| crystal | space group | functional | result |
|---|---|---|---|
| CsNaZnBr$_4$ | No. 11 | r2SCAN+rVV10 | absolute value of eQV_zz/h at the sodium nucleus 1.59 MHz; highest Na NQR frequency 0.802 MHz; zz component of the Zn electric-field-gradient tensor in its principal axis system -1.07 ×10²¹ V/m²; zinc electric field gradient (EFG) asymmetry parameter 0.69; absolute value of eQV_zz/h at the zinc nucleus 3.15 MHz; highest Zn NQR frequency 0.876 MHz |
| TaO(AsO$_4$) | No. 62 | r2SCAN meta-GGA | absolute value of eQV_zz/h at the arsenic nucleus 10.8 MHz; highest As NQR frequency 5.80 MHz |
| Sc$_4$Ru$_2$Zn | No. 166 | r2SCAN meta-GGA | absolute value of eQV_zz/h at the zinc nucleus 0.418 MHz; highest Zn NQR frequency 0.125 MHz |
| K$_2$UTiS$_6$ | No. 8 | r2SCAN meta-GGA | absolute value of eQV_zz/h at the titanium nucleus 6.53 MHz; highest Ti NQR frequency 1.30 MHz |
| Rb$_2$TiTeSe$_2$ | No. 63 | r2SCAN+rVV10 | absolute value of eQV_zz/h at the titanium nucleus 14.7 MHz; highest Ti NQR frequency 3.00 MHz; zz component of the Te electric-field-gradient tensor in its principal axis system 3.18 ×10²¹ V/m²; tellurium electric field gradient (EFG) asymmetry parameter 0.16; zz component of the Se electric-field-gradient tensor in its principal axis system 4.40 ×10²¹ V/m²; selenium electric field gradient (EFG) asymmetry parameter 0.98 |
| CaCu$_2$Ge | No. 194 | r2SCAN meta-GGA | absolute value of eQV_zz/h at the copper nucleus 26.0 MHz; highest Cu NQR frequency 13.0 MHz; zz component of the Ge electric-field-gradient tensor in its principal axis system 4.32 ×10²¹ V/m²; germanium electric field gradient (EFG) asymmetry parameter 0.00; absolute value of eQV_zz/h at the germanium nucleus 20.5 MHz; highest Ge NQR frequency 3.42 MHz |
| Ce3ZnAlS7 | P63 | r2SCAN meta-GGA | absolute value of eQV_zz/h at the aluminum nucleus 1.31 MHz; highest Al NQR frequency 0.394 MHz |
| LaMoPO | No. 129 | r2SCAN meta-GGA | absolute value of eQV_zz/h at the oxygen nucleus 0.755 MHz; highest O NQR frequency 0.227 MHz |